With HSE06 hybrid DFT, we obtain for a neutral vacant hafnium site (site 1 of 3) in Hf5ScN6 (C2/m, #12) (36 atoms per supercell, pure elements as reference) (remark: doubtful: it includes the strain energy of another functional's geometry) a ΔE_f of 1.55 eV.
With SCAN+rVV10, we obtain for neutral boron at an interstitial site in SnCu4Ba2Sb3 (P-4m2, #115) (30 atoms per supercell, pure elements as reference) (remark: doubtful: it includes the strain energy of another functional's geometry) a ΔE_f of 2.29 eV.
Calculations on a neutral vacant barium site in Cu2BaP2 (P4/nmm, #129) (30 atoms per supercell, pure elements as reference) with PET-OMat-S (machine-learned potential) yield a ΔE_f of 3.54 eV.
Calculations on a neutral indium antisite on the scandium site (8-fold site) in Ga2InRuSc4 (R-3m, #166) (32 atoms per supercell, pure elements as reference) with HSE06 hybrid DFT (remark: doubtful: it includes the strain energy of another functional's geometry) yield a ΔE_f of 1.81 eV.
Calculations on a neutral vacant tin site (site 1 of 2) in PtSn2HfS8 (P3m1, #156) (36 atoms per supercell, pure elements as reference) with r2SCAN meta-GGA (remark: doubtful: it includes the strain energy of another functional's geometry) yield a ΔE_f of 3.46 eV.
Calculations on a neutral vacant yttrium site in GaAu2Y3Mg3 (P-62m, #189) (27 atoms per supercell, pure elements as reference) with mBEEF (remark: doubtful: it includes the strain energy of another functional's geometry) yield a ΔE_f of 2.85 eV.
With PBEsol+D3(BJ), we obtain for a neutral lithium antisite on the lanthanum site in LaLiC2O6 (C2/c, #15) (40 atoms per supercell, pure elements as reference) (remark: doubtful: it includes the strain energy of another functional's geometry) a ΔE_f of 9.29 eV.
With HSE06 hybrid DFT, we obtain for a neutral gold antisite on the palladium site (site 2 of 2) in AuPd3 (I4/mmm, #139) (32-atom host supercell, Au-rich regime) (remark: doubtful: it includes the strain energy of another functional's geometry) a ΔE_f of -0.29 eV.
Calculations on a neutral chromium antisite on the niobium site in CrWNbN3 (Cm, #8) (24 atoms per supercell, pure elements as reference) with DFT (PBEsol) yield a ΔE_f of 1.46 eV.
With SevenNet-0 (machine-learned potential), we obtain for a neutral vacant rhodium site (4-fold site) in Rh6ScAs4 (P-6m2, #187) (33 atoms per supercell, pure elements as reference) a ΔE_f of 0.63 eV.
Calculations on a neutral P-on-Al antisite (next to 4 P) in InAl3P2As2 (P3m1) (32-atom cell, from the pure elements) with r2SCAN meta-GGA yield a ΔE_f of 3.12 eV.
With r2SCAN meta-GGA, we obtain for a neutral vacant oxygen site (5-fold site) in ZnCu2CaBa2O6 (P4/mmm, #123) (48 atoms per supercell, pure elements as reference) a ΔE_f of 3.66 eV.
With DFT (PBEsol), we obtain for a neutral vacant boron site in Pd6Y2B (P4/mmm, #123) (36 atoms per supercell, pure elements as reference) a ΔE_f of -0.84 eV.
With HSE06 hybrid DFT, we obtain for a neutral vacant gold site (next to 6 Ba and 1 Pt) in ZnAu2PtBa6 (R3, #146) (30 atoms per supercell, pure elements as reference) (remark: doubtful: it includes the strain energy of another functional's geometry) a ΔE_f of 1.19 eV.
With DFT (PBEsol), we obtain for a neutral vacant aluminum site (site 2 of 2) in TiAl4GeO10 (Amm2, #38) (48 atoms per supercell, pure elements as reference) a ΔE_f of 12.49 eV.
Calculations on a neutral vacant calcium site in PtCaRa2O6 (Fm-3m, #225) (40 atoms per supercell, pure elements as reference) with DFT (PBEsol) yield a ΔE_f of 7.70 eV.
Calculations on neutral nitrogen at an interstitial site in Ti2LaBaO6 (P4/mmm, #123) (30 atoms per supercell, pure elements as reference) with r2SCAN meta-GGA yield a ΔE_f of 2.84 eV.
With SG4, we obtain for neutral carbon at an interstitial site in BiCa (P4/mmm, #123) (32-atom host supercell, Bi-rich regime) (remark: doubtful: it includes the strain energy of another functional's geometry) a ΔE_f of 2.68 eV.
Calculations on a neutral C interstitial in Mo2N3 (Cm) (30-atom cell, N-rich) with DFT (PBEsol) yield a ΔE_f of 3.11 eV.
Calculations on a neutral Al-on-In antisite in InAlS3 (C2/m) (30-atom cell, from the pure elements) with mBEEF (remark: doubtful: it includes the strain energy of another functional's geometry) yield a ΔE_f of -1.32 eV.
Calculations on a neutral vacant copper site (site 2 of 4) in Cu4Pt5 (P1, #1) (36-atom host supercell, Pt-rich regime) with HSE06 hybrid DFT (remark: doubtful: it includes the strain energy of another functional's geometry) yield a ΔE_f of 1.08 eV.
With DFT (PBEsol), we obtain for a neutral vacant calcium site in Ag16Ca6N (Im-3m, #229) (46 atoms per supercell, pure elements as reference) a ΔE_f of 2.28 eV.
With optB88-vdW, we obtain for a neutral N vacancy (next to 2 Ga and 2 In) in InGa3N4 (Pmm2) (32-atom cell, from the pure elements) (remark: doubtful: it includes the strain energy of another functional's geometry) a ΔE_f of 2.44 eV.
With DFT (PBEsol), we obtain for a neutral vacant gallium site (3-fold site) in Ga3Mo (P4_2/mnm, #136) (32-atom host supercell, Ga-rich regime) a ΔE_f of 2.51 eV.